Simulation summary

Task: estimate the LAK + Boltzmann transport with a constant relaxation time result for hexagonal Pb3Zr5Te (P63/mcm, no. 193) (r2SCAN-optimized geometry) (remark: the same calculation in r2SCAN missed its lab check on Hall coefficients for a constant mean free path).
Answer: 295 K ordinary Hall coeff. (low field, B along a, − for electrons, + for holes) 30.7 ×10⁻¹⁰ m³/C, initial slope dρ_H/dB of the ordinary Hall resistivity at 295 K for B ∥ c (negative if electron-like) -20.2 ×10⁻¹⁰ m³/C and orientationally averaged weak-field ordinary Hall coefficient at 295 K 13.7 ×10⁻¹⁰ m³/C